Computed values

1. Sr₄Sb₂O (I4mm, no. 107), (100) facet, 12.3-Å-thick slab: AM05 (remark: doubtful: it includes the strain energy of another functional's geometry) surface energy 0.8 J/m²